At the r²SCAN level, Mo2Ru4AgAl [R-3m, no. 166] (cell parameters taken from Mo2Ru4CuAl) shows a resistivity at 300 K of 48.0 μΩ cm. According to GGA-PBEsol, Mg4SSe2Te [P-4m2, no. 115] has a static dielectric constant of 7.5. According to GGA-PBEsol, Sc2InGaO6 [P-3m1] (-3% uniaxial strain along [0001], other dimensions held) (remark: without LO-TO splitting) has a highest zone-center phonon frequency of 678 cm⁻¹. According to HSE06, BaCa2SrNb2O9 [P-3m1, no. 164] has a mean electron effective mass of 0.74 electron masses. According to HSE06, hexagonal Mn3Ge [P63/mmc, no. 194] (+2.4% (11-20) biaxial strain) has a volume of 17.0 Å³ per atom. According to SG4, SrIrZn2 [R3m, no. 160] (-4.5% (0001) biaxial strain) has a lowest optical phonon at the zone centre (negative if imaginary) of 33.94 cm⁻¹. At the r²SCAN level, CaN6 [Fddd] (remark: without LO-TO splitting) shows a highest zone-center phonon frequency of 2190 cm⁻¹. According to HSE06+D3(BJ), LiHSe [P-1] (on the lattice of InHSe) has a lowest optical phonon at the zone centre (negative if imaginary) of -104.5 cm⁻¹. According to optB88-vdW, In4GaAsSb4 [R3m, no. 160] (remark: doubtful: it includes the strain energy of another functional's geometry) has a formation energy of -0.11 eV per atom. According to rVV10+SOC, YFClI [R3m, no. 160] has a computed smallest direct gap of 2.295 eV. At the HSE03+SOC level, TiV3C2P2 [P3m1] shows a computed band gap of 0.00 eV. According to HSE06, Ge2Sb2Se5 [R3m, no. 160] has a computed smallest direct gap of 0.400 eV. According to r²SCAN, Mo3Cu [P2/m, no. 10] has a density of 9.857 g/cm³, a mean distance to the nearest neighbour of 2.619 Å, a lattice constant a of 2.619 Å, a lattice constant b of 4.412 Å, a lattice constant c of 5.200 Å and a β of the conventional cell of 99.77 °. At the HSEsol level, KBeAs [P-6m2, no. 187] shows a computed band gap of 1.62 eV. According to MACE-MPA-0 (machine-learned potential), BaPdGa [P4/nmm] has a shear modulus (Hill average) of 13.28 GPa, a Young's modulus (Hill average) of 31.88 GPa, an elastic constant C11 of 59.35 GPa, an elastic constant C12 of 9.19 GPa, an elastic constant C13 of 9.60 GPa and an elastic constant C33 of 15.36 GPa. At the r2SCAN+SOC level, Li2TlAsI6 [R-3] (-1% uniaxial strain along [0001]) shows a volume of 37.6 Å³ per atom. According to B1WC, CaCdAsH [P63mc, no. 186] (+1% uniaxial strain parallel to [11-20]) has a computed smallest direct gap of 2.001 eV, an energy relative to the unstrained cell of 0.503 meV/atom and a uniaxial stress, positive in tension of 0.875 GPa. At the r2SCAN+D3(BJ) level, BaPbI [R-3m, no. 166] (+2% uniaxial strain parallel to [11-20]) shows a computed band gap of 0.00 eV. According to rVV10, C3BrN [P21/m, no. 11] (remark: doubtful: it relaxed to a cell whose proportions differ from the given one's by over 8%) has a volume of 18.1 Å³ per atom. At the GGA-PBEsol level, NbCuSe2 [P63mc, no. 186] shows a density of states within about 0.2 eV of the Fermi level of 0.073 states/eV per atom. At the GGA-PBEsol level, Hf2InGa [P4/mmm, no. 123] (remark: without LO-TO splitting) shows a highest zone-center phonon frequency of 210 cm⁻¹. According to GGA-PBEsol, zinc-blende SiGe (+1.2% uniaxial strain parallel to [001]) has a computed smallest direct gap of 1.481 eV. According to r²SCAN, Mg4HgZnO6 [C2/m, no. 12] has a mean electron effective mass of 0.33 electron masses. According to DD-PBE0, NaSrAs [F-43m] has a computed band gap of 2.08 eV. At the HSE06 level, MnCuZn6 [P4/mmm, no. 123] (+2% (001) biaxial strain) (remark: without LO-TO splitting) shows a highest zone-center phonon frequency of 203 cm⁻¹. According to GGA-PBEsol, RbNaZn2Bi2 [P-3m1] has a shear modulus (Hill average) of 15.62 GPa, a Young's modulus (Hill average) of 38.60 GPa, an elastic constant C11 of 73.24 GPa, an elastic constant C12 of 21.78 GPa, an elastic constant C13 of 12.70 GPa and an elastic constant C33 of 21.24 GPa. At the r2SCAN+rVV10 level, Sr4GeS5 [I4, no. 79] (at p = 1 GPa) shows a volume of 25.7 Å³ per atom. According to r²SCAN, delafossite YCuO2 [R-3m, no. 166] has a formation energy of -2.64 eV per atom. According to PET-OMAD-S (machine-learned potential), PdNiGe [P4/nmm] (-1.5% biaxial strain in the (110) plane) has a volume of 13.0 Å³ per atom. At the HSE06 level, Y3Ir2Au [P4/mmm, no. 123] shows a volume of 20.9 Å³ per atom. At the GGA-PBEsol level, KNa2CaH5 [Immm, no. 71] shows a volume of 16.9 Å³ per atom. According to HSE06, Zn3TeN4 [I-42m] has a density of 6.255 g/cm³, a mean distance to the nearest neighbour of 1.975 Å, a lattice constant a of 4.662 Å, a lattice constant c of 9.276 Å and a mean distance from the Te site to its 4 nearest neighbours of 1.934 Å.